DFT results

DFT-PBEsol run on TiO2 (rutile phase, 8-f.u. supercell, 1 Ti replaced with Ge), film orientation (110), coherent with SnO2 substrate, space group P1, ideal rutile basis with a ≤ b (remark: not checked against measurements; for one orientation of the dopants) finished: lattice parameter along the a axis = 4.577 Å, unit-cell dimension b = 4.579 Å, unit-cell edge length c = 3.211 Å, V/f.u. = 33.54 Å³, max. cell-angle deviation from 90° = 4.6 degrees
DFT (LDA) run on O-deficient orthorhombic Pca2_1 HfO2 with uncompensated vacancies on 1.56% of the O sites, Hf32O63 supercell, -2% biaxial strain in the (001) film plane (remark: not checked against measurements) finished: cell parameter a = 5.078 Å, cell length b = 4.877 Å, cell parameter c = 5.061 Å